Calculated properties

## ordered MgGe0.5Sn0.5 (I4/mmm)
PET-MAD-S 1.6 (machine-learned potential) results
formation energy per atom: -0.07 eV/atom

## FeCo3Pt2 (P2/m)
GGA-PBEsol results
formation energy per atom: -0.04 eV/atom

## WReTeSe3 (Pmn21)
rev-vdW-DF2 results
formation energy per atom: -0.15 eV/atom

## Sr2Lu2Cu2SeS5 (Cm)
GGA-PBEsol results
formation energy per atom: -1.71 eV/atom

## YPtAu2 (I4/mmm)
rev-vdW-DF2 results
remark: doubtful: it includes the strain energy of another functional's geometry
formation energy per atom: -0.81 eV/atom

## V4SnN2O (P-6m2)
OFR2 results
formation energy per atom: -1.13 eV/atom

## Rh2CuGa (Fm-3m)
HSE06 results
remark: doubtful: it includes the strain energy of another functional's geometry
formation energy per atom: -0.52 eV/atom

## Sr2AlO4 (I4/mmm)
RPA@r2SCAN results
formation energy per atom: -2.93 eV/atom